DFT results

1. NiAs-type MnAs (10-12): DFT-r2SCAN E_surf 0.83 J m-2
2. Fe21Al2B6 (space group Fm-3m), (111) surface: DFT-r2SCAN work function 4.08 eV
3. Zr3Co8Zn (space group R3m): r2SCAN with spin-orbit coupling, self-consistent K (self-consistent r2SCAN+SOC) 0.14 MJ/m³, magnetocrystalline anisotropy energy per magnetic site in r2SCAN with self-consistent spin-orbit coupling 0.017 meV
4. Sr2Ti3O8 (space group C2/m): DFT-HSE06 theoretical electronic band gap 4.49 eV